First-principles data

We ran RPBE//r2SCAN+rVV10 on the etch step (*O)3Si(OCH3) + HF(g) + NH3(g) → (*O)2SiF(OCH3) + *OH + NH3(g) (HF breaking the Si-O back bond, with NH3 as the proton's relay) on α-cristobalite SiO2(101) with 4.9 × 10¹⁴ OCH3 cm⁻² (A_cell = 1.63 nm²) (remark: r2SCAN+rVV10 missed its lab check on barriers; a better way to the gas may need less) and found that its overall energy barrier (largest increase from any state to a subsequent one, including desorption) is 1.55 eV. We ran RPBE//r2SCAN+rVV10 on the etch step *Al + *OH + HCl(g) → *Al-Cl + H2O(g) (HCl turning OH into H2O) on hydroxylated α-Al2O3(1-102), with 4.1 terminal OH and 4.1 bridging OH per nm² (1.22 nm² cell) (remark: not checked against measurements; a better way to the gas may need less; no saddle was found) and found that its overall energy barrier (largest increase from any state to a subsequent one, including desorption) is 0.92 eV.